Crystal	Case	Theory	Remark	Result
3R-stacked bilayer WSe2 (AbA BcB)	P⊥ = 0.5 GPa, sites bottom → top, anions uppercase	optB86b-vdW	not checked against measurements	electrostatic potential step (vacuum above minus below) -57.8 mV; interlayer shear mode of rigid layers 16.0 cm-1; interlayer breathing mode of rigid layers 27.7 cm-1; splitting of the top two valence bands at K 67 meV; mean electrostatic potential at the upper layer's atoms minus the lower's -55.7 mV
parallel bilayer of CdI2-type PbCl2 on InSe in AbbA CaB stacking	stacking written from the bottom layer up, anion sites capitalized, lattice mismatch fully accommodated by strain	HSE06-D3(BJ) on r2SCAN+rVV10 geometries	not checked against measurements	electrostatic potential step (vacuum above minus below) 25.2 mV
antiparallel bilayer of SnSe2 on GaSe midway between AbbA BaC and AbbA CbA stacking	stacking written from the bottom layer up, anion sites capitalized, lattice mismatch fully accommodated by strain	rev-vdW-DF2	not checked against measurements	electrostatic potential step (vacuum above minus below) -95.8 mV
bilayer of α-In2Se3-type In2S3 (fourfold side down) in AbBcA CaAbC stacking	stacking notation starts at the bottom, capitals mark anions	HSE06-D3(BJ) on r2SCAN+rVV10 geometries	not checked against measurements; a layer's own planes slip at some shifts, so it may keep its form only by symmetry	electrostatic potential step (vacuum above minus below) -3381.5 mV
anti-aligned PtSe2 bilayer in the AbC AcB registry	P⊥ = 8 GPa, sites bottom → top, anions uppercase	optB86b-vdW	not checked against measurements	electrostatic potential step (vacuum above minus below) 139.7 mV; interlayer shear mode of rigid layers 31.3 cm-1; interlayer breathing mode of rigid layers 57.1 cm-1; mean electrostatic potential at the upper layer's atoms minus the lower's 121.9 mV
bilayer van der Waals heterostructure of SnS2 on GaSe in the antiparallel AbbA CbA configuration	stacking written from the bottom layer up, anion sites capitalized, lattice mismatch fully accommodated by strain	HSE06-D3(BJ) on r2SCAN+rVV10 geometries	not checked against measurements	electrostatic potential step (vacuum above minus below) -36.3 mV
an antiparallel bilayer of SnS2 on H-MoTe2 midway between AbA BaC and AbA CbA stacking	sites lettered from the bottom, anions in capitals, strained to a common lattice	optB86b-vdW	not checked against measurements; rough, as the gap is nearly or fully closed	electrostatic potential step (vacuum above minus below) -230.9 mV
R-type BN homobilayer with Ab Bc stacking	in-plane lattice strained -4% along both axes, site letters run upward, cations lowercase and anions uppercase	rev-vdW-DF2	not checked against measurements	electrostatic potential step (vacuum above minus below) 110.3 mV; interlayer shear mode of rigid layers 33.0 cm-1; interlayer breathing mode of rigid layers 86.3 cm-1; mean electrostatic potential at the upper layer's atoms minus the lower's 107.0 mV
WS2-MoS2-WS2 sandwich structure with AbA-CaC-AcA stacking order from bottom to top	stacking written from the bottom layer up, anion sites capitalized, lattice mismatch fully accommodated by strain	HSE06-D3(BJ) on r2SCAN+rVV10 geometries	not checked against measurements	electrostatic potential step (vacuum above minus below) 49.0 mV; out-of-plane 2D polarization (positive upward) 0.434 pC/m
AbbA AcBaC-stacked antiparallel heterobilayer of Bi2Se3 on InSe	stacking written from the bottom layer up, anion sites capitalized, lattice mismatch fully accommodated by strain	rev-vdW-DF2	not checked against measurements	electrostatic potential step (vacuum above minus below) -40.0 mV
untwisted (0°) InSe bilayer with AbbA BccB interlayer registry	in-plane lattice strained +2% along both axes, site letters run upward, cations lowercase and anions uppercase	optB86b-vdW	not checked against measurements	electrostatic potential step (vacuum above minus below) 2.4 mV; interlayer shear mode of rigid layers 13.7 cm-1; interlayer breathing mode of rigid layers 23.5 cm-1; mean electrostatic potential at the upper layer's atoms minus the lower's 1.1 mV
bilayer of H-MoSTe (Te-Mo-S from the bottom) on WSe2 in AbA BcB stacking	stacking written from the bottom layer up, anion sites capitalized, lattice mismatch fully accommodated by strain	HSE06-D3(BJ) on r2SCAN+rVV10 geometries	not checked against measurements	electrostatic potential step (vacuum above minus below) -1567.6 mV
bilayer of GaSe-type Ga2SSe (Se-Ga-Ga-S from the bottom) on H-MoTe2 in AbA AbbA stacking	stacking written from the bottom layer up, anion sites capitalized, lattice mismatch fully accommodated by strain	rev-vdW-DF2	not checked against measurements	electrostatic potential step (vacuum above minus below) -250.6 mV
MoSe2/H-MoSTe heterobilayer (AbA CbC stacking, Janus layer Te–Mo–S, all listed bottom to top)	stacking written from the bottom layer up, anion sites capitalized, lattice mismatch fully accommodated by strain	rev-vdW-DF2	not checked against measurements	electrostatic potential step (vacuum above minus below) -1281.6 mV; interlayer shear mode of rigid layers 9.3 cm-1; interlayer breathing mode of rigid layers 26.6 cm-1
AbbA BaC-stacked antiparallel heterobilayer of ZrS2 on GaSe	stacking written from the bottom layer up, anion sites capitalized, lattice mismatch fully accommodated by strain	rev-vdW-DF2	not checked against measurements	electrostatic potential step (vacuum above minus below) -67.4 mV; interlayer shear mode of rigid layers 12.9 cm-1; interlayer breathing mode of rigid layers 32.2 cm-1
a bilayer of MoSSe (S-Mo-Se from the bottom) on WSe2 in AbA BcB stacking	sites lettered from the bottom, anions in capitals, strained to a common lattice	HSE06-D3(BJ) on r2SCAN+rVV10 geometries	not checked against measurements	electrostatic potential step (vacuum above minus below) 631.7 mV
bilayer of α-In2Se3 (fourfold side down) in AbBcA BaAcB stacking	stacking notation starts at the bottom, capitals mark anions	HSE06-D3(BJ) on r2SCAN+rVV10 geometries	not checked against measurements; a layer's own planes slip at some shifts, so it may keep its form only by symmetry	electrostatic potential step (vacuum above minus below) -2770.3 mV
AbbA AcB-stacked antiparallel heterobilayer of SnS2 on GaS	stacking written from the bottom layer up, anion sites capitalized, lattice mismatch fully accommodated by strain	HSE06-D3(BJ) on r2SCAN+rVV10 geometries	not checked against measurements	electrostatic potential step (vacuum above minus below) -7.6 mV
single-layer H-MoTe2 capped with an antiparallel MgCl2 monolayer in the AbA AcB arrangement	stacking written from the bottom layer up, anion sites capitalized, lattice mismatch fully accommodated by strain	rev-vdW-DF2	not checked against measurements	electrostatic potential step (vacuum above minus below) 104.2 mV
a parallel bilayer of ZrS2 on H-MoTe2 in AbA BcA stacking	sites lettered from the bottom, anions in capitals, strained to a common lattice	rev-vdW-DF2 in Quantum ESPRESSO on VASP's geometries	not checked against measurements; rough, as the gap is nearly or fully closed	electrostatic potential step (vacuum above minus below) -430.8 mV
a parallel bilayer of WS2 in AbA BcB stacking	under a vertical pressure of 4 GPa, sites lettered from the bottom, anions in capitals	HSE06-D3(BJ) on r2SCAN+rVV10 geometries	not checked against measurements	electrostatic potential step (vacuum above minus below) -98.2 mV
WSSe monolayer stacked on a WSe2 monolayer in the AbA CaC configuration with its Se-W-S planes running upward	stacking written from the bottom layer up, anion sites capitalized, lattice mismatch fully accommodated by strain	HSE06-D3(BJ) on r2SCAN+rVV10 geometries	not checked against measurements	electrostatic potential step (vacuum above minus below) -694.5 mV
a bilayer of MoSSe (S-Mo-Se from the bottom) in AbA BaB stacking	sites lettered from the bottom, anions in capitals	HSE06-D3(BJ) on r2SCAN+rVV10 geometries	not checked against measurements	electrostatic potential step (vacuum above minus below) 1499.5 mV
an antiparallel bilayer of boron phosphide on MoS2 in AbA Ba stacking	sites lettered from the bottom, anions in capitals, strained to a common lattice	rev-vdW-DF2 in Quantum ESPRESSO on VASP's geometries	not checked against measurements	electrostatic potential step (vacuum above minus below) 164.8 mV
0°-aligned PtS2-on-HfS2 heterobilayer with AbC-BcA stacking order	stacking written from the bottom layer up, anion sites capitalized, lattice mismatch fully accommodated by strain	rev-vdW-DF2	not checked against measurements	electrostatic potential step (vacuum above minus below) -37.9 mV; interlayer shear mode of rigid layers 12.5 cm-1; interlayer breathing mode of rigid layers 30.3 cm-1
a parallel bilayer of PtSe2 on HfSe2 in AbC CaB stacking	sites lettered from the bottom, anions in capitals, strained to a common lattice	optB86b-vdW	not checked against measurements	electrostatic potential step (vacuum above minus below) 78.7 mV
3R-stacked bilayer MoS2 (AbA BcB)	in-plane lattice strained -2% along both axes, site letters run upward, cations lowercase and anions uppercase	optB86b-vdW	not checked against measurements	electrostatic potential step (vacuum above minus below) -52.0 mV; interlayer shear mode of rigid layers 21.4 cm-1; interlayer breathing mode of rigid layers 35.7 cm-1; splitting of the top two valence bands at K 56 meV; mean electrostatic potential at the upper layer's atoms minus the lower's -49.7 mV
antiparallel bilayer of H-WTe2 on H-MoTe2 in AbA BaB stacking	stacking written from the bottom layer up, anion sites capitalized, lattice mismatch fully accommodated by strain	HSE06-D3(BJ) on r2SCAN+rVV10 geometries	not checked against measurements	electrostatic potential step (vacuum above minus below) 29.6 mV
AbbA AcB-stacked antiparallel heterobilayer of HfSe2 on GaSe	stacking written from the bottom layer up, anion sites capitalized, lattice mismatch fully accommodated by strain	optB86b-vdW	not checked against measurements	electrostatic potential step (vacuum above minus below) -112.7 mV
bilayer van der Waals heterostructure of PtSe2 on GaSe in the antiparallel AbbA CbA configuration	stacking written from the bottom layer up, anion sites capitalized, lattice mismatch fully accommodated by strain	rev-vdW-DF2	not checked against measurements	electrostatic potential step (vacuum above minus below) -221.7 mV; interlayer shear mode of rigid layers 16.6 cm-1; interlayer breathing mode of rigid layers 23.1 cm-1
two-layer vdW heterostructure stacked AbA BaB with WSe2 beneath H-WSTe (Te-W-S from the bottom)	stacking written from the bottom layer up, anion sites capitalized, lattice mismatch fully accommodated by strain	rev-vdW-DF2 in Quantum ESPRESSO on VASP's geometries	not checked against measurements; a Janus layer's step is sensitive to this code's pseudopotentials	electrostatic potential step (vacuum above minus below) -1259.3 mV
a parallel bilayer of PtSe2 on HfS2 in AbC BcA stacking	sites lettered from the bottom, anions in capitals, strained to a common lattice	HSE06-D3(BJ) on r2SCAN+rVV10 geometries	not checked against measurements	electrostatic potential step (vacuum above minus below) -8.1 mV